DFT results

Compound, Symmetry, System, Functional, Remark, Result
the reactant complex of the gas-phase protolysis InF3 + HN(CH3)2 → In(N(CH3)2)F2 + HF, -, singlet, PBE0-D3(BJ)//ωB97X-D3(BJ), not checked against measurements, enthalpy relative to the separated reactants at 298 K -156.4 kJ/mol
an O vacancy near the interface of orthorhombic HfO2(100) on amorphous SiO2, -, "1.8 Å into the orthorhombic HfO2 from interface 1, total charge 0, reaction: the O vacancy + H2 → 2 H on its cations", r2SCAN, one path at one site in one model; an end point may not be fully relaxed; the path dips below its end; not checked against measurements, reaction energy ΔEr (EFS − EIS) -1.20 eV
"perovskite-type BaZrO₃ in which 1 Ba are replaced by La and 1 Ba by K, per 8 formula units", -, "lowest-energy configuration found, zero stress, space group P4̄m2, pseudocubic axes with a ≤ b ≤ c", r²SCAN+rVV10, this method missed its lab check, frequency of the soft mode polarized along a 67 cm^-1; b-axis soft-mode frequency 67 cm^-1; soft-mode wavenumber along c 58 cm^-1; soft-mode dielectric strength normalised to the sum over all polar phonons (E ∥ a) 0.18; relative contribution of the soft mode to the lattice dielectric constant along b 0.18; ratio of the soft-mode dielectric strength to the ionic permittivity along c 0.31
β-Si₃N₄(0001) with surface group densities of 6.0 nm⁻² for NH₂ and 6.0 nm⁻² for NH, -, "etch step (*N)2(*NH)Si(OCH3) + HCl(g) → (*N)2(*NH)SiCl + CH3OH(g) (HCl replacing OCH3), periodic slab with a lateral area of 1.50 nm²", HSE06-D3(BJ)//r²SCAN+rVV10 with a ωB97M-V cluster correction, r2SCAN+rVV10 missed its lab check on barriers; a higher saddle may lie on the way; a proton is already shared or passed in the adsorbed state; the saddle may be that of another motion, reaction barrier measured from the adsorbed initial state 2.40 eV
"Ti substituting for Si, plus added H, near the interface of the HfO₂/SiO₂ stack on Si₀.₇₅Ge₀.₂₅(001) strained to Si", -, "3.2 Å below interface 1 on the Si₀.₇₅Ge₀.₂₅ side, top SiO₂/Si₀.₇₅Ge₀.₂₅(001) interface", r2SCAN, one site in one model; the passivant doesn't stay bonded at the defect; includes a wider rearrangement of the stack; not checked against measurements, energy of the +1/0 transition level relative to the valence-band edge of Si₀.₇₅Ge₀.₂₅ 0.19 eV; energy of the +1/-1 transition level relative to the valence-band edge of Si₀.₇₅Ge₀.₂₅ 0.18 eV; energy of the 0/-1 transition level relative to the valence-band edge of Si₀.₇₅Ge₀.₂₅ 0.17 eV
Mn at the Σ11(332)[11̄0] STGB in bcc Mo, -, "on Mo sites, solute coverage 4.3 atoms/nm²", r²SCAN + Landauer transport, this method missed its lab check on pure metals' clean boundaries; what a magnetic solute adds depends strongly on the functional; the functionals differ on the solute's moment; may not be converged, "spin-up areal resistance 1.73 fΩ m²; specific resistance, ↓ spin channel only 1.64 fΩ m²"
bare α-quartz SiO₂(0001) surface closed by Si–O–Si bridges, -, "Hf atom (in C9H24HfN3; bonded to 3 N, and to O of the surface) of the adsorbed product of the step Hf(NEtMe)4 → Hf(NEtMe)3* + NEtMe*, θ = 0.70 nm⁻²", HSE06 ΔSCF on r²SCAN+rVV10 geometries, "its lab check passed, but had no case like this; its calibration, in a metal, may not carry over; the product may have lower forms; less sure for a transition metal in a compound", "Hf 4f7/2 binding energy (referenced to the vacuum level of the adsorbate-free surface, calibrated to one measured line) 20.68 eV"
amorphous In-Ga-Zn oxide (In:Ga:Zn = 1:4:1), -, "Ga atom (neighbours O at 1.82, 1.86, 1.91 and 1.94 Å; nearest metal Ga at 3.03 Å; 3.27 Å from the defect) at interstitial H (charge +1; as a hydroxyl; nearest metals Ga at 2.4 Å, Ga at 2.4 Å, Ga at 2.8 Å, Zn at 2.9 Å and Ga at 3.0 Å)", r2SCAN, "not checked against measurements; a learned potential made the glass; without the cell's charged background, about 0.2 eV higher per unit of positive charge; with the core hole its sign may differ", initial-state Ga 1s core-level shift (CLS) from the mean Ga binding energy in the defect-free film 0.68 eV; initial-state gallium 1s core-electron binding energy minus that of the same atom without the defect 0.20 eV
grain-boundary diffusion of W along the (101̄3)[12̄10] symmetric tilt boundary of hcp Ru, -, -, PBEsol, the same calculation in r2SCAN missed its lab check, ΔE_sub of W relative to the most stable W state there 0.00 eV; excess energy of the W_Ru–V_Ru defect complex over the most favorable W state there 2.19 eV
hexagonal TaSi₂, P6₂22, "B bound to the Ta vacancy, B in 4-fold Si coordination", r2SCAN, -, B Bader charge -2.21 e; B Bader volume 13.9 Å3
zinc-blende GaAs, -, "Ga_As–Ga_As center, charge 0, spin 1, about Cs symmetry, nucleus: As with 4 Ga at 2.45 to 2.47 Å, 3.98 Å from the atom with the most spin", HSE06, the ground state is unsure; the isotropic part lacks core polarization; in a test radical the isotropic part was over 25% off the all-electron value, ⁷⁵As isotropic hfcc 12.7 MHz; axial component T of the As-75 hyperfine tensor (A∥ = a_iso + 2T) 9.36 MHz
hydroxylated cubic bixbyite Y₂O₃(111) with 3.1 bridging OH groups per nm², -, "reaction O-H* + SiH3(NiPr2) → O-SiH3* + HNiPr2 (first ligand exchange), 1.94 nm² slab cell", r²SCAN+rVV10, not checked against measurements, "E_ads of the unreacted molecule (negative = bound) -1.36 eV; energy of the separated products relative to the separated reactants -0.19 eV; reaction energy at the most stable site found, from separated reactants to separated products -1.02 eV; reaction energy to the adsorbed product state, referenced to the separated reactants, before desorption -0.99 eV; desorption energy of the gas-phase product 0.81 eV"
P42/nmc-phase ZrO₂ whose cation sites are 3.12% Al and whose anion sites are 1.56% Cl, -, "fully relaxed, single Zr₃₁AlO₆₃Cl SQS", r²SCAN+rVV10, this method missed its lab check, total energy relative to the ferroelectric orthorhombic phase (Pca21) 19.0 meV per formula unit
Rh self-adatom on Rh(111) with 25 at.% Sb in the outermost layer, -, -, RPBE, not checked against measurements; the added element's arrangement is assumed, minimum activation energy for surface diffusion by hopping 0.158 eV
TiAl, P4/mmm, "L10 structure, in shear on (001) along [100], other stresses relaxed", r2SCAN, "run without spin, though a magnetic state lies lower at the highest stress; past the first instability in r2SCAN", lowest Christoffel eigenvalue ρv² over all propagation directions at 21% shear strain 0.0 GPa
monoclinic ZrO2, P21/c, "Ge on Zr's site next to Sc on Zr's site, charge 0, spin 1/2, about C1 symmetry, nucleus: Zr with 7 O at 2.04 to 2.32 Å, 3.68 Å from the atom with the most spin", DD-PBE0 on HSE06 geometries, "a lower, rearranged state exists; the isotropic part lacks core polarization", "b(⁹¹Zr) (axial hf coupling, A∥ = a + 2b) -1.13 MHz"
elementary step CH₃C* → CH₃* + C* on the Si-terminated HfSi(210) slab (lattice axes b < c < a), -, -, optB88-vdW//rev-vdW-DF2, not checked against measurements; the surface itself rearranges, "energy change of the surface reaction, each species adsorbed on its own 0.91 eV"
cubic SrTiO3 (Pm-3m) with Sn on 6.25% of the Ti sites (1.0×10²¹ cm⁻³), -, "periodic array of neutral dopants, at the undoped r2SCAN lattice, no spin-orbit coupling", LAK on r²SCAN geometries, not checked against measurements; forms that distort the whole host were lower, number of free carriers each dopant contributes to the host bands 0.00
(001)-oriented polar orthorhombic HfO₂ (space group Pca2_1) between short-circuited (110)-oriented tungsten electrodes, -, "8 cation planes thick, bcc W strained to fit the film, abrupt single-domain model, polarization counted from cubic fluorite, with 1 O added for each outermost cation at its top interface, polarized toward the top interface, planes counted from the interface that the polarization points away from", r²SCAN+rVV10, not checked against measurements, out-of-plane polar shift between the cation and anion sublattices at cation layer 2 0.27 Å; out-of-plane polar shift between the cation and anion sublattices at cation layer 3 0.28 Å; out-of-plane polar shift between the cation and anion sublattices at cation layer 4 0.28 Å; out-of-plane polar shift between the cation and anion sublattices at cation layer 5 0.28 Å; out-of-plane polar shift between the cation and anion sublattices at cation layer 6 0.28 Å; out-of-plane polar shift between the cation and anion sublattices at cation layer 7 0.28 Å
cubic LiF, Fm3̄m, "under (110)[11̄0] shear, all other stress components relaxed", PBEsol, past the first instability in r2SCAN, τ_true(γ = 14%) 4.77 GPa; τ_true(γ = 17.5%) 5.41 GPa; τ_true(γ = 21%) 5.79 GPa; τ_true(γ = 24.5%) 5.97 GPa; τ_true(γ = 28%) 5.95 GPa; τ_true(γ = 31.5%) 5.75 GPa
wurtzite AlN, P63mc, "Sr on Al's site, net spin 3 μB at charge +2 and 2 μB at charge +1, in a metastable form at charge +1", r2SCAN, the spin is unsure; one charge would lose its carrier to a band; such values missed their lab check, luminescence band width at 0 K for capture of an electron by the defect with charge +2 0.37 eV
cubic Cu, Fm3̄m, "Mn-Ti complex formed by replacing two Cu atoms with one Mn and one Ti, periodic simulation cell of 108 sites", PBEsol on rescaled r²SCAN geometries, "not checked against measurements; only an order of magnitude, with no vibrational entropy", "log₁₀ K_pair at 100 °C (dilute-limit equilibrium ratio of pair concentration to the product of isolated-solute concentrations, all per host atom) 2.0; log₁₀ K_pair at 400 °C (dilute-limit equilibrium ratio of pair concentration to the product of isolated-solute concentrations, all per host atom) 1.8"
pristine RuAl (110) facet, -, "surface Ru atom (bonded to 6 Al and 4 Ru, and to C of the adsorbate; 0.1 Å above the adsorbate-free surface's top heavy atom; one of 4 alike) beside intact adsorbed MgCp2, θ = 1.00 nm⁻²", RPBE ΔSCF on r²SCAN+rVV10 geometries, "its lab check passed, but had no case like this; partly dissociated, with a bond stretched by over 18%; its calibration, in a metal, may not carry over; at best metastable, as a reacted form is lower", "Ru 3d5/2 binding energy (referenced to the Fermi level, calibrated to one measured line) 278.66 eV"
trigonal V₂N, P3̄1m, "vacancy-assisted beryllium migration, V-site substitutional–vacancy pair, vacancy also on the V site", r2SCAN, this method missed its lab check; a structure wasn't relaxed in its final electronic state, Ea for diffusion at constant cv 2.13 eV